Simulation summary

Compound & Symmetry & Theory & Remark & Result \\
\hline
NbHS$_2$ & R3m & r2SCAN+rVV10 & - & calculated energy gap 1.89 eV \\
CsScAmSe$_5$ & Cmcm & r2SCAN+rVV10 & - & NN Se–Se separation 2.33 Å; shortest Sc–Se bond length 2.68 Å; shortest Am–Se bond length 2.89 Å; shortest Cs–Se bond length 3.60 Å \\
YBiO$_3$ & C2/m & r²SCAN & - & bandgap pressure coefficient α$_P$ -42.0 meV/GPa; calculated derivative of the band gap with respect to ln V 3.23 eV; B 76.9 GPa \\
AgRuO$_3$ & R$\bar{3}$c & r²SCAN & - & electron effective mass 4.00 m_e \\
K$_3$(SeO$_4$)F & I4/mcm & r²SCAN & - & E(VB) − E(VB−1) 0.00 eV \\
Ba$_3$Sn$_4$Ge$_2$ & C2/m & r²SCAN & - & solar absorptivity of the opaque material 53 %; daylight transmittance of a 10 nm film 22 %; spectral width of the hyperbolic regime 0.00 eV; average interband ε₂ between 800 and 2500 nm 12 \\
LiY$_2$TaO$_6$ & R3 & r²SCAN & - & E(VB) − E(VB−1) 0.05 eV \\
InGeSe & R$\bar{3}$m & GW (G₀W₀@r2SCAN) & - & calculated energy gap 0.79 eV \\
Ca3YMg4 & P4/mmm & r²SCAN & - & L* value 78; color coordinate a* 3; b* coordinate in CIELAB colour space 2; C* (CIELAB color) 3 \\
W$_4$Mo$_5$Cr & P4/mmm & r²SCAN & - & L* value 81; color coordinate a* 1; b* coordinate in CIELAB colour space 0.00; C* (CIELAB color) 1 \\
Na$_2$PbReCl$_8$ & P2/m & r2SCAN+rVV10 & - & shortest Re–Cl bond length 2.37 Å; shortest Na–Cl bond length 2.67 Å; shortest Pb–Cl bond length 2.74 Å \\
V6PtAs & Pm-3 & r²SCAN & - & largest local spin moment inside an integration sphere 0.70 μB \\
ScMnFeC$_2$ & I$\bar{4}$m2 & r²SCAN & - & shortest Fe–C bond length 1.99 Å; shortest Mn–C bond length 1.99 Å; shortest Sc–C bond length 2.65 Å \\
C$_6$H$_7$BrO$_3$ & P2$_1$2$_1$2$_1$ & HSE & - & calculated direct band gap 5.36 eV; calculated band gap with SOC 5.35 eV \\
CaCo$_2$B$_6$ & Immm & r²SCAN & - & L* value 74; color coordinate a* 1; b* coordinate in CIELAB colour space 9; C* (CIELAB color) 10 \\
Au$_3$SnBi$_2$ & Cmcm & r2SCAN+rVV10 & - & real part of the relative permittivity at 633 nm -13; imaginary permittivity ε″ at 633 nm 18 \\
NiRh2Pt6 & C2/m & r²SCAN & - & 3d orbital population per Ni atom (occupied states) 8.6; centre of gravity of the occupied Ni 3d states with respect to the Fermi energy -2.64 eV; 4d orbital population per Rh atom (occupied states) 8.2; centre of gravity of the occupied Rh 4d states with respect to the Fermi energy -2.85 eV; 5d orbital population per Pt atom (occupied states) 8.9; centre of gravity of the occupied Pt 5d states with respect to the Fermi energy -3.61 eV \\
K$_2$PoBr$_6$ & P2$_1$/c & r2SCAN+rVV10 & - & average volume of potassium atoms by Bader partitioning 22.1 Å3; average volume of polonium atoms by Bader partitioning 20.6 Å3; average volume of bromine atoms by Bader partitioning 39.9 Å3 \\
Pt$_6$ZnSb & Fm$\bar{3}$m & r²SCAN & - & elastic constant C$_{11}$ 285 GPa; elastic constant C$_{12}$ 194 GPa; elastic constant C$_{44}$ 72.2 GPa \\
K$_3$PmDy$_2$S$_6$ & C2/m & HSE & 4f levels left out & calculated energy gap 3.18 eV \\
SrAu$_2$SnS$_4$ & I222 & r2SCAN + spin-orbit coupling & - & spin-orbit-induced spin splitting in the valence band 19 meV; VB spin-splitting coefficient α 0.20 eV Å; conduction band spin-splitting energy 7 meV; conduction-band spin-splitting coefficient α 0.27 eV Å \\
Mn$_3$RhTe$_8$ & R$\bar{3}$m & r2SCAN+rVV10 & - & 3d orbital population per Mn atom (occupied states) 5.5; centre of gravity of the occupied Mn 3d states with respect to the Fermi energy -3.37 eV; 4d orbital population per Rh atom (occupied states) 8.3; centre of gravity of the occupied Rh 4d states with respect to the Fermi energy -2.73 eV; 5s orbital population per Te atom (occupied states) 1.9; centre of gravity of the occupied Te 5s states with respect to the Fermi energy -11.34 eV \\
TiV5Ru6 & Immm & r²SCAN & - & d ln μ/d ln V of the magnetic moment μ 3.47; B 247 GPa \\
Mg$_2$CoNiAs$_2$ & Ibam & r²SCAN & - & 4p orbital population per As atom (occupied states) 4.4; centre of gravity of the occupied As 4p states with respect to the Fermi energy -4.29 eV \\